DFT results

hexagonal Mn5Si3 (space group P63/mcm), double counting: fixed, kelvin: 600
functional: PBEsol+DMFT at 600 K with a fixed double counting, paramagnetic
paramagnet's gap by DMFT: 0.0 eV
paramagnet's largest lasting local moment along one axis by DMFT: 2.6 μB
largest instantaneous local moment along one axis by DMFT: 3.04 μB
experimental value: Mn5Si3 (P63/mcm): band gap = 0 eV (metallic, no gap)